amorphous 5:1:6 indium-gallium-zinc oxide, In atom (bonded to 5 O and 1 H; to 6 O without the defect; 2.08 Å from the defect) at an O vacancy holding two H (charge 0; as two H on metals; the missing O was bonded to 3 In; nearest metals In at 2.0 Å, In at 2.4 Å, In at 2.5 Å, In at 2.6 Å and In at 3.1 Å) by HSE06 on r2SCAN geometries (remark: such values missed their lab check, which had only other elements; a learned potential made the glass; includes a lasting rearrangement of the glass) -> C_Q(¹¹⁵In) 261 MHz
a-InGaZnO4 obtained at a quenching rate of 270 K ps⁻¹, In atom (bonded to 6 O at 2.13 to 2.24 Å), defect-free, quenched sample 4 by LAK on r2SCAN geometries (remark: such values missed their lab check, which had only other elements; a learned potential made the glass) -> C_Q(¹¹⁵In) -149 MHz
amorphous 2:1:1 indium-gallium-zinc oxide, In atom (bonded to 6 O at 2.11 to 2.47 Å), defect-free, quenched sample 3 by LAK on r2SCAN geometries (remark: such values missed their lab check, which had only other elements; a learned potential made the glass) -> C_Q(¹¹⁵In) -92 MHz
amorphous 4:1:1 indium-gallium-zinc oxide, In atom (bonded to 4 O; 3.79 Å from the defect) at an O vacancy (charge 0; the missing O was bonded to 2 In, 1 Ga and 1 Zn; nearest metals Ga at 1.3 Å, In at 2.0 Å, In at 2.4 Å, Zn at 2.5 Å and In at 3.5 Å) by r²SCAN (remark: such values missed their lab check, which had only other elements; a learned potential made the glass; the sign means little, as η is near 1) -> C_Q(¹¹⁵In) -205 MHz, electric field gradient asymmetry parameter 0.96
amorphous In-Zn oxide (In:Zn = 5:1), In atom (bonded to 5 O; to 6 O without the defect; 2.74 Å from the defect) at an O vacancy holding two H (charge 0; as two H on metals; the missing O was bonded to 4 In and 1 Zn; nearest metals Zn at 1.7 Å, In at 2.4 Å, In at 2.6 Å, In at 2.7 Å and In at 2.7 Å) by HSE06 on r2SCAN geometries (remark: such values missed their lab check, which had only other elements; a learned potential made the glass) -> C_Q(¹¹⁵In) 253 MHz
amorphous 10:1:1 indium-gallium-zinc oxide, In atom (bonded to 5 O at 2.08 to 2.17 Å), defect-free, quenched sample 4 by LAK on r2SCAN geometries (remark: such values missed their lab check, which had only other elements; a learned potential made the glass) -> C_Q(¹¹⁵In) 188 MHz
amorphous 3:1:1 indium-gallium-zinc oxide, In atom (bonded to 5 O at 2.10 to 2.25 Å), defect-free, quenched sample 2 by r²SCAN (remark: such values missed their lab check, which had only other elements; a learned potential made the glass) -> C_Q(¹¹⁵In) -171 MHz, electric field gradient asymmetry parameter 0.09
amorphous 4:2:3 indium-gallium-zinc oxide, In atom (neighbours O at 2.08, 2.13, 2.14, 2.16 and 2.18 Å; nearest metal In at 3.24 Å; 2.47 Å from the defect) at an O vacancy (charge +2; the missing O was bonded to 1 In, 1 Ga and 2 Zn; nearest metals Zn at 2.1 Å, In at 2.5 Å, Ga at 2.6 Å, Zn at 2.7 Å and Zn at 3.5 Å) by r²SCAN (remark: such values missed their lab check, which had only other elements; a learned potential made the glass; includes a lasting rearrangement of the glass) -> C_Q(¹¹⁵In) 240 MHz, electric field gradient asymmetry parameter 0.34
amorphous InGaO_x (In/Ga = 1/2), In atom (bonded to 4 O at 2.05 to 2.12 Å), defect-free, quenched sample 1 by LAK on r2SCAN geometries (remark: such values missed their lab check, which had only other elements; a learned potential made the glass) -> C_Q(¹¹⁵In) -237 MHz
amorphous InZnO_x (In/Zn = 1/1), In atom (bonded to 6 O; 3.80 Å from the defect) at an O vacancy (charge +2; the missing O was bonded to 1 In and 3 Zn; nearest metals Zn at 2.0 Å, Zn at 2.2 Å, Zn at 2.5 Å, In at 2.6 Å and Zn at 3.4 Å) by LAK on r2SCAN geometries (remark: such values missed their lab check, which had only other elements; a learned potential made the glass) -> C_Q(¹¹⁵In) -136 MHz
amorphous In-Zn oxide (In:Zn = 2:1), In atom (bonded to 6 O; 3.52 Å from the defect) at an O vacancy holding two H (charge 0; as two H on metals; the missing O was bonded to 4 In; nearest metals In at 2.1 Å, In at 2.2 Å, In at 2.7 Å, In at 3.0 Å and In at 3.5 Å) by LAK on r2SCAN geometries (remark: such values missed their lab check, which had only other elements; a learned potential made the glass; the structure isn't a minimum in HSE06) -> C_Q(¹¹⁵In) -229 MHz
amorphous In-Ga oxide (In:Ga = 3:1), In atom (bonded to 5 O; 3.19 Å from the defect) at an O vacancy (charge +2; the missing O was bonded to 4 In; nearest metals In at 2.3 Å, In at 2.3 Å, In at 2.5 Å, In at 3.0 Å and In at 3.2 Å) by LAK on r2SCAN geometries (remark: such values missed their lab check, which had only other elements; a learned potential made the glass; includes a lasting rearrangement of the glass; the sign means little, as η is near 1) -> C_Q(¹¹⁵In) 198 MHz
a-In2O3, In atom (bonded to 6 O at 2.10 to 2.38 Å), defect-free, quenched sample 4 by r²SCAN (remark: such values missed their lab check, which had only other elements; a learned potential made the glass; the sign means little, as η is near 1) -> C_Q(¹¹⁵In) -146 MHz, electric field gradient asymmetry parameter 0.99
amorphous 1:1:2 indium-gallium-zinc oxide, In atom (bonded to 5 O at 2.08 to 2.27 Å), defect-free, quenched sample 3 by LAK on r2SCAN geometries (remark: such values missed their lab check, which had only other elements; a learned potential made the glass) -> C_Q(¹¹⁵In) -106 MHz
amorphous 3:1:2 indium-gallium-zinc oxide, In atom (bonded to 5 O; 3.38 Å from the defect) at an O vacancy holding one H (charge -1; as H on metal; the missing O was bonded to 4 In; nearest metals In at 1.9 Å, In at 2.0 Å, In at 2.3 Å, In at 2.3 Å and Ga at 3.5 Å) by HSE06 on r2SCAN geometries (remark: such values missed their lab check, which had only other elements; a learned potential made the glass; metals trap two of the electrons, and in HSE06 such forms are almost never as stable as charge +1) -> C_Q(¹¹⁵In) -160 MHz
amorphous In-Ga-Zn oxide (In:Ga:Zn = 2:1:3), In atom (bonded to 5 O at 2.07 to 2.23 Å), defect-free, quenched sample 2 by r²SCAN (remark: such values missed their lab check, which had only other elements; a learned potential made the glass) -> C_Q(¹¹⁵In) 366 MHz, electric field gradient asymmetry parameter 0.26